With hybrid DFT (HSE06), we obtain for La/W co-substituted Hf0.5Zr0.5O2 (monoclinic, P21/c) with cation fractions of 12.5% and 6.25%, respectively (stress-free, one quasi-random Hf13Zr13La4W2O64 cell) (remark: the monoclinic phase is strongly distorted; linear only in small fields) a mean static dielectric constant at fixed strain of 26.1, a lowest principal low-frequency permittivity at constant strain, electronic plus ionic of 18.5, an intermediate principal value of the clamped static dielectric tensor of 28.6 and a largest principal static relative permittivity ε^S of 31.1.

With PBEsol ΔSCF on r2SCAN+rVV10 geometries, we obtain for a Cl atom (bonded to B; accepting an H bond from O; one of 2 alike) of intact adsorbed BCl3 on (101) face of alpha-cristobalite SiO2 carrying 4.9 hydroxyls per square nanometre as single silanols (coverage 0.61 per nm²) (remark: its lab check passed, but had no case like this) a Cl 2p3/2 core-level binding energy (CLBE, from the surface's pre-adsorption vacuum level, aligned to one measured peak) of 205.03 eV.

Calculations on an O atom (bonded to 2 Ga and 1 Zn; 3.23 Å from the defect) at an O vacancy (charge 0; the missing O was bonded to 2 In, 1 Ga and 1 Zn; nearest metals In at 1.9 Å, Zn at 2.0 Å, Ga at 2.0 Å, In at 2.1 Å and Zn at 3.3 Å) in InGaZnO4 with an amorphous structure with DFT (r2SCAN) (remark: such values missed their lab check; a learned potential made the glass) yield a ¹⁷O quadrupole coupling constant (C_Q) of 4.34 MHz and a ηQ of 0.31.

Calculations on gaseous Mo(PMe3)2⁻ (sextet, anion of: bis(trimethylphosphine)molybdenum) with r2SCAN-D4//ωB97X-D3(BJ) (remark: a ground state's spin is unsure; more diffuse functions might bind the anion more; the ion is at best metastable) yield an E_elec(S = 3/2) − E_elec(S = 5/2) of 0.13 eV.

Calculations on an O atom (neighbours Zn at 2.00 Å (which has 4 O), In at 2.15 Å (5 O), In at 2.19 Å (5 O), In at 2.20 Å (6 O)) in a-InGaZnO (In:Ga:Zn = 3:1:2) (defect-free, quenched sample 2) with LAK ΔSCF on r2SCAN geometries (remark: not checked against measurements; a learned potential made the glass) yield an O 1s binding energy relative to the average for oxygen in the defect-free film of 0.39 eV.

With ωB97M-V//ωB97X-D3(BJ), we obtain for the Li⁻ + H channel of DEA to gaseous LiH (remark: not checked against measurements) a thermochemical threshold at 0 K of 2.03 eV.

With PBEsol at r2SCAN's lattice, we obtain for N on O's site next to interstitial H in hexagonal La2O3 (P-3m1) (charge 0, at a 6-fold site of O, C3v symmetry, local vibrational mode: the highest of 2, mainly a stretch of N-H) a harmonic wavenumber of 3262 cm⁻¹.

Calculations on a C atom (in CH3AlCl; bonded to 3 H and Al) of reacted AlMe2Cl (split into CH3AlCl (on Rh) and CH3 (on Rh)) on pristine Rh(111) (coverage 1.01 per nm²) with r2SCAN on r2SCAN+rVV10 geometries (remark: other products may be lower) yield a Bader charge on C in the ground state of -0.73 e, a Bader charge of C with the core hole (hole charge included) of -1.34 e and an increase in the adsorbate's Bader electron population with the core hole (an overestimate of the charge transfer) of 0.54.

Calculations on an N atom (bonded to H, C and Si, and to Al of the surface; one of 2 alike) of intact adsorbed SiH2(NHtBu)2 on clean α-Al2O3(0001) slab (coverage 0.73 per nm²) with r2SCAN+rVV10 (remark: partly dissociated, with a bond stretched by over 18%; a bond of the surface opens) yield a length of the N–H bond of 1.02 angstrom, a length of the N–C bond of 1.50 angstrom, a length of the N–Si bond of 2.03 angstrom, an interatomic distance of the N-Al bond (adsorbate to substrate) of 1.88 angstrom and a vertical offset Δz from the highest non-H atom of the pre-adsorption surface of 2.3 angstrom.

Calculations on the surface reaction BN(ads) → B(ads) + N(ads) on Si-terminated TaSi2(10-12) with harmonic transition-state theory on rev-vdW-DF2 (remark: this method missed its lab check on barriers; the surface itself rearranges) yield a log10 of the backward rate constant in site⁻¹ s⁻¹ at 300 °C and unit coverages of 4.2.

With transition-state theory on r2SCAN+rVV10, we obtain for dichlorobis(cyclopentadienyl)hafnium adsorbed on a full inhibitor layer of aniline (bound by aniline → C6H6N* + ½ H2; 5.4 per nm²), less one molecule per cell, on bare Cu(111) surface (1.48 nm² cell, gas at 10 Pa) (remark: not checked against measurements; with estimated vibrations) a log10 θeq of the intact molecule at 250 °C, neglecting reactions of -8.4.

Calculations on Zn on Sn's site in free-standing monolayer SnS (puckered) with hybrid DFT (HSE06) (remark: not checked against measurements) yield a formation energy when neutral (from hcp Zn and α-Sn) of -0.37 eV.